DFT results

Formula; Space group; System; Functional; Remark; Result
NiPtGeSi; Pm, no. 6; -; SevenNet-0 (machine-learned potential); -; lowest optical phonon at the zone centre (negative if imaginary) 52.50 cm⁻¹
Ni3Ti2; Cmcm, no. 63; -; MEAM (force field); doubtful: it relaxed to a cell whose proportions differ from the given one's by over 8%; lowest optical phonon at the zone centre (negative if imaginary) 104.3 cm⁻¹
Al3In4P4Sb3; R3m, no. 160; -; PET-OMAD-S (machine-learned potential); -; lowest optical phonon at the zone centre (negative if imaginary) 24.86 cm⁻¹
body-centered tetragonal NbO2; I4_1/a, no. 88; +1% biaxial strain in the (001) plane; MACE-MPA-0 (machine-learned potential); -; lowest optical phonon at the zone centre (negative if imaginary) 67.23 cm⁻¹
Ni2Co3Mn; Amm2, no. 38; -; PET-OMat-S (machine-learned potential); -; lowest optical phonon at the zone centre (negative if imaginary) 130.3 cm⁻¹
Cd4SeSTe2; Aem2, no. 39; -; optPBE-vdW; -; lowest optical phonon at the zone centre (negative if imaginary) 28.86 cm⁻¹
SnV2WS8; P2/m, no. 10; -; rVV10; -; lowest optical phonon at the zone centre (negative if imaginary) -126.1 cm⁻¹
CuPd3Mg4; R-3m, no. 166; -; PET-OMat-S (machine-learned potential); -; lowest optical phonon at the zone centre (negative if imaginary) 76.53 cm⁻¹
RbNaMoF6; P312; -; DFT-PBEsol; -; lowest optical phonon at the zone centre (negative if imaginary) 56.73 cm⁻¹
FeYC2; Cc, no. 9; -; PET-OMat-S (machine-learned potential); -; lowest optical phonon at the zone centre (negative if imaginary) 126.4 cm⁻¹
W2Ir3Ru3; P-3m1; -; hybrid DFT (HSE06); -; lowest optical phonon at the zone centre (negative if imaginary) 108.8 cm⁻¹
LaAgGe2Al; I-4m2, no. 119; -; DFT-PBEsol; -; lowest optical phonon at the zone centre (negative if imaginary) 49.39 cm⁻¹
SnIn2Co2Sb; R3m, no. 160; -; MACE-MPA-0 (machine-learned potential); -; lowest optical phonon at the zone centre (negative if imaginary) 75.06 cm⁻¹
BeCs2Si; Cmcm, no. 63; -; PET-OMat-S (machine-learned potential); -; lowest optical phonon at the zone centre (negative if imaginary) 32.67 cm⁻¹
RuPd3; Pm-3m; -; MACE-MPA-0 (machine-learned potential); -; lowest optical phonon at the zone centre (negative if imaginary) 118.3 cm⁻¹
ZnHgMgS3; P3m1, no. 156; -; DFT-PBEsol; -; lowest optical phonon at the zone centre (negative if imaginary) 35.17 cm⁻¹
Cu6Pt; R-3, no. 148; -; GFN1-xTB (tight binding); -; lowest optical phonon at the zone centre (negative if imaginary) 76.54 cm⁻¹
Kr; P63/mmc; -1% uniaxial strain along [1-100]; DFT (LDA); -; lowest optical phonon at the zone centre (negative if imaginary) 29.48 cm⁻¹
Sn4ZnSe5; R-3m, no. 166; -; PET-OMat-S (machine-learned potential); -; lowest optical phonon at the zone centre (negative if imaginary) -50.34 cm⁻¹
SnCa2Se4; Cmmm, no. 65; -; DFT-PBEsol; -; "lowest optical phonon at the zone centre (negative if imaginary) 58.57 cm⁻¹; onset of strong absorption (10 per μm) 2.018 eV; reflectance at 589 nm 25.34 %; refractive index at 589 nm 2.928; extinction coefficient at 589 nm 0.506; refractive index at 193 nm 1.645"
CBr3F3Si; C2/m, no. 12; -; rVV10; -; lowest optical phonon at the zone centre (negative if imaginary) 14.49 cm⁻¹
SnAl2Rh2; P-3m1, no. 164; -; PET-OMAD-S (machine-learned potential); -; lowest optical phonon at the zone centre (negative if imaginary) 115.2 cm⁻¹
Ni9AuPb2; P4/mmm; -; SevenNet-l3i5 (machine-learned potential); -; lowest optical phonon at the zone centre (negative if imaginary) 65.88 cm⁻¹
Cd7Ir3; Im-3m, no. 229; -; SevenNet-l3i5 (machine-learned potential); -; lowest optical phonon at the zone centre (negative if imaginary) 27.96 cm⁻¹
Zn3Mg2STe4; R3m, no. 160; -; PET-MAD-S 1.6 (machine-learned potential); -; lowest optical phonon at the zone centre (negative if imaginary) 24.15 cm⁻¹
Mn4C2PSe; P-6m2, no. 187; -; hybrid DFT (HSE06); doubtful; lowest optical phonon at the zone centre (negative if imaginary) 89.45 cm⁻¹
Sc5Bi4S; Immm; -; PET-MAD-S 1.6 (machine-learned potential); -; lowest optical phonon at the zone centre (negative if imaginary) -55.16 cm⁻¹
Cd3Be5S4Se4; P3m1; -; MACE-MPA-0 (machine-learned potential); -; lowest optical phonon at the zone centre (negative if imaginary) 16.02 cm⁻¹
Zn2Sn3Te5; R-3m, no. 166; -; PET-OMat-S (machine-learned potential); -; lowest optical phonon at the zone centre (negative if imaginary) -35.71 cm⁻¹
Cu7Cr; Fm-3m, no. 225; -; DFT-PBEsol; -; lowest optical phonon at the zone centre (negative if imaginary) 112.3 cm⁻¹
Sn2Cu4Ba2SeS5Te2; P1, no. 1; -; PET-OMat-S+D3(BJ) (machine-learned potential); -; lowest optical phonon at the zone centre (negative if imaginary) 35.62 cm⁻¹
WVNb2; P4/mmm, no. 123; -; DFT-PBEsol; -; lowest optical phonon at the zone centre (negative if imaginary) 127.9 cm⁻¹